First-principles data

BiSbSTe2, Pb substitutional on Bi (Pb_Bi) in a sheet, 1 in every 4 substituted | HSE06 | calculated widest band gap in the vicinity of the Fermi level: 0.934 eV | calculated E_gap (HOMO-LUMO): 0.000 eV
ordered In0.5Al0.5Sb (space group No. 156), Ga substitutional on Al (Ga_Al), biaxial ε_∥ = -1% on (0001), doping level 1/9 | HSE06@PBE | calculated widest band gap in the vicinity of the Fermi level: 1.091 eV | calculated E_gap (HOMO-LUMO): 1.091 eV
ordered GaP0.75As0.25 (space group No. 156), Ge substitutional on As (Ge_As), 1 in every 4 substituted | HSE06 | calculated widest band gap in the vicinity of the Fermi level: 1.146 eV | calculated E_gap (HOMO-LUMO): 0.000 eV; vs lab value: GaP0.75As0.25 (alloy, F-43m): band gap 2.12 eV (300 K, indirect, single-crystal epitaxial film, optical measurement)
AlBP2 (space group No. 156) | PBEsol | calculated widest band gap in the vicinity of the Fermi level: 0.310 eV | calculated E_gap (HOMO-LUMO): 0.310 eV
ordered AlP0.5As0.5 (space group No. 115), neutral As antisite on the Al site (As_Al), 32 atoms per supercell | PBE+D3(BJ) | calculated widest band gap in the vicinity of the Fermi level: 0.509 eV | calculated E_gap (HOMO-LUMO): 0.116 eV
Sc9Al9S2N16 (space group No. 8), middle pair | LDA | calculated widest band gap in the vicinity of the Fermi level: 2.284 eV | calculated E_gap (HOMO-LUMO): 0.019 eV
ordered ZnS0.8Se0.2 (space group No. 8), Au substitutional on Zn (Au_Zn) (site 3 of 5), 1 in every 15 substituted | PBEsol | calculated widest band gap in the vicinity of the Fermi level: 1.124 eV | calculated E_gap (HOMO-LUMO): 0.000 eV
Hf3Zr3N4O6 (space group No. 8) | r2SCAN | calculated widest band gap in the vicinity of the Fermi level: 3.268 eV | calculated E_gap (HOMO-LUMO): 3.268 eV
HP3-SiS2, As substitutional on S (As_S), As doping level: 6.25% | HSE06@PBE (remark: doubtful) | calculated widest band gap in the vicinity of the Fermi level: 1.837 eV | calculated E_gap (HOMO-LUMO): 1.837 eV
WMoSe3Te (space group No. 156), neutral Li interstitial defect (Li_i), 24 atoms per supercell | SCAN | calculated widest band gap in the vicinity of the Fermi level: 0.703 eV | calculated E_gap (HOMO-LUMO): 0.000 eV
LuNbO4 (space group P2/c), neutral O vacancy (4-fold site), 24-atom cell | HSE06@PBE | calculated widest band gap in the vicinity of the Fermi level: 3.114 eV | calculated E_gap (HOMO-LUMO): 1.906 eV
B2AsSb (space group No. 160), Ge substitutional on Sb (Ge_Sb), 1 in every 7 substituted | revPBE+D3(BJ) | calculated widest band gap in the vicinity of the Fermi level: 0.758 eV | calculated E_gap (HOMO-LUMO): 0.000 eV
MgCdZn2O4 (space group No. 156), neutral vacancy on the O sublattice (V_O) (next to 1 Cd and 3 Zn), 32 atoms per supercell | revPBE | calculated widest band gap in the vicinity of the Fermi level: 1.619 eV | calculated E_gap (HOMO-LUMO): 1.619 eV
corundum-type In2O3 (space group R-3c), Si substituting for In, 1 in 12 | r2SCAN+rVV10 | calculated widest band gap in the vicinity of the Fermi level: 1.592 eV | calculated E_gap (HOMO-LUMO): 0.000 eV; vs lab value: undoped In2O3 (corundum (α), R-3c): optical gap 3.7 eV
Sn2GeSSe5, Sb substituting for Sn (next to 2 S and 4 Se) in a sheet, 1 in 6 | HSE06 (remark: doubtful) | calculated widest band gap in the vicinity of the Fermi level: 0.567 eV | total spin moment m_s of the cell: 1 μB
CdBeSeTe (space group No. 156), Br substitutional on Te (Br_Te), 1 in every 9 substituted | LDA | calculated widest band gap in the vicinity of the Fermi level: 0.980 eV | calculated E_gap (HOMO-LUMO): 0.000 eV
MgSiN2 (space group No. 156), S substitutional on N (S_N) (3-fold site), 1 in every 18 substituted | AM05 | calculated widest band gap in the vicinity of the Fermi level: 1.300 eV | calculated E_gap (HOMO-LUMO): 0.000 eV; vs lab value: undoped MgSiN2 (Pna21): band gap 5.6 eV (X-ray emission and absorption)
ordered ZnSe0.5Te0.5 (space group No. 156) | HSE06 | calculated widest band gap in the vicinity of the Fermi level: 1.485 eV | calculated E_gap (HOMO-LUMO): 1.485 eV; vs lab value: ZnSe0.5Te0.5 (alloy, F-43m): band gap 2.3 eV
Y2PF3 (space group Cmmm), Si substituting for P, 1 in 4 | PBEsol | calculated widest band gap in the vicinity of the Fermi level: 0.539 eV | calculated E_gap (HOMO-LUMO): 0.539 eV
ScCu2InO4 (space group P-3m1) | PBE | calculated widest band gap in the vicinity of the Fermi level: 0.645 eV | calculated E_gap (HOMO-LUMO): 0.645 eV
B3As2Sb (space group No. 44) | LDA (remark: doubtful: the k-points may have missed a band edge, or a crossing of bands) | calculated widest band gap in the vicinity of the Fermi level: 0.847 eV | calculated E_gap (HOMO-LUMO): 0.847 eV
NiS2O8 (space group No. 146) | HSEsol | calculated widest band gap in the vicinity of the Fermi level: 1.376 eV | calculated E_gap (HOMO-LUMO): 1.376 eV
AlInO3 (space group No. 161), neutral Al antisite on the In site (Al_In), 40 atoms per supercell | r2SCAN | calculated widest band gap in the vicinity of the Fermi level: 3.282 eV | calculated E_gap (HOMO-LUMO): 3.282 eV
NbBr4 (space group No. 12), Te substitutional on Br (Te_Br) (site 3 of 3), Te doping level: 12.5% | PBE0 | calculated widest band gap in the vicinity of the Fermi level: 1.498 eV | calculated E_gap (HOMO-LUMO): 1.498 eV | total spin moment m_s of the cell: 1 μB | largest local magnetic moment (spin contribution): 0.438 μB